Simulation summary

Q: What does DFT-r2SCAN give for ordered Al<sub>0.375</sub>In<sub>0.125</sub>Ga<sub>0.5</sub>Sb [P1] (remark: doubtful: it includes the strain energy of another functional's geometry)?
A: The formation energy is -0.22 eV/atom.

Task: estimate the SevenNet-0 (machine-learned potential) result for KMnS<sub>2</sub> [C2/c].
Answer: formation energy -0.88 eV/atom

Task: estimate the DFT-PBEsol result for Ga<sub>3</sub>P<sub>2</sub>As [I-4m2].
Answer: formation energy -0.37 eV/atom

Q: What does DFT (LDA) give for BaNbO<sub>3</sub> [P6<sub>3</sub>/mmc]?
A: The formation energy is -3.21 eV/atom.

Q: What does DFT-PBEsol give for In<sub>3</sub>Al<sub>3</sub>Sb<sub>3</sub>PAs<sub>2</sub> [Cm]?
A: The formation energy is -0.16 eV/atom.

Task: estimate the DFT (LDA) result for GeSb<sub>2</sub>SeTe<sub>3</sub> [R3m].
Answer: formation energy -0.16 eV/atom

Task: estimate the MACE-MPA-0 (machine-learned potential) result for TiSnO<sub>4</sub> [Cmmm].
Answer: formation energy -2.48 eV/atom

Q: What does MACE-MPA-0 (machine-learned potential) give for ordered Ga<sub>0.25</sub>In<sub>0.75</sub>As [R3m]?
A: The formation energy is -0.25 eV/atom.

Q: What does DFT-PBEsol give for NiCu<sub>2</sub>Al [R-3m]?
A: The formation energy is -0.01 eV/atom.

Task: estimate the DFT-PBE result for MgHgZnTe3 [P3m1].
Answer: formation energy -0.48 eV/atom

Q: What does PBEsol+D3 give for AlGaCl6 [C2]?
A: The formation energy is -1.47 eV/atom.

Task: estimate the vdW-DF result for Cd2V2O7 [C2/m] (remark: doubtful: it includes the strain energy of another functional's geometry).
Answer: formation energy -2.17 eV/atom